LaLuSe3 (space group Cmcm) was studied in r2SCAN+rVV10, where its formation enthalpy equals -2.25 eV per atom.
the (100) ScTaAl2 surface (space group I4/mmm) was studied in DFT (r2SCAN), where its E_surf equals 1.67 J/m2.
CsTh2As3 (space group P-6m2) was studied in r2SCAN+rVV10, where its formation enthalpy equals -1.26 eV per atom.
Within r2SCAN+U+rVV10, (H3O)PbFe5(HSO4)6(SO4)6 (space group P1) (remark: the magnetic order is undecided) is found to have a largest atomic magnetic moment of 4.07 μB, a μ0M of 0.06 T and a FM stabilisation energy against the most favourable competing order of -3.8 meV per magnetic atom.
Ba13Au14Bi14 (space group R-3m) was studied in DFT (r2SCAN), where its ρ_calc equals 9.19 g/cm3, its energy relative to the most stable decomposition products equals 13 meV per atom, its E_coh equals 3.47 eV per atom and its DOS(EF) equals 0.08 per eV per atom.
Experimentally, Al2Si2O7 (metakaolinite) has a density of 2.6 g/cm³ (298 K). Al2Si2O7 (space group Aea2) was studied in DFT (r2SCAN), where its ρ_calc equals 2.61 g/cm3, its energy relative to the most stable decomposition products equals 61 meV per atom and its E_coh equals 6.40 eV per atom.
The (110) facet of (CO2)2(SO3) (space group C2) was studied in r2SCAN+rVV10, where its E_surf equals 0.11 J/m2.
Sr2CdS2F2 (space group P42/nmc) was studied in DFT (r2SCAN), where its ρ_calc equals 4.49 g/cm3, its energy relative to the most stable decomposition products equals 21 meV per atom and its E_coh equals 4.49 eV per atom.
Ti3Cu2C2 (space group R-3m) was studied in DFT (r2SCAN), where its formation enthalpy equals -0.56 eV per atom.
Within r2SCAN+rVV10, Ta2CS2 (space group P63mc) is found to have a ρ_calc of 9.10 g/cm3, an energy relative to the most stable decomposition products of 14 meV per atom, an E_coh of 7.19 eV per atom and a DOS(EF) of 0.27 per eV per atom.
Rb9NaCu2O6 (space group C2/m) was studied in DFT (r2SCAN), where its formation enthalpy equals -1.09 eV per atom.
Within rev-vdW-DF2, LiSbO3 (space group R-3) is found to have a net spin moment of 0.00 Bohr magnetons per atom.
Within DFT (r2SCAN), Ti2Fe4BeAl (space group P4/mmm) is found to have a bulk elastic modulus of 109 GPa.
Within DFT (r2SCAN), In4Sn3Ta3S20 (space group Pm) is found to have a formation enthalpy of -0.68 eV per atom.
Within DFT (r2SCAN), La2NiCu2 (space group C2/m) is found to have a volume of 21.9 Å³/atom.
Within G₀W₀@r2SCAN, Hg(UO2)2(SeO4)3 (space group P-1) is found to have a calculated QP gap at the G0W0 level of 5.21 eV.